Computed values

optB88-vdW predicts that Cd<sub>4</sub>S<sub>2</sub>SeTe in P4mm has a formation energy per atom of -0.55 eV per atom.
DFT-PBEsol gives ordered Mg<sub>0.2</sub>Hg<sub>0.8</sub>S in I-4 a formation energy per atom of -0.42 eV per atom.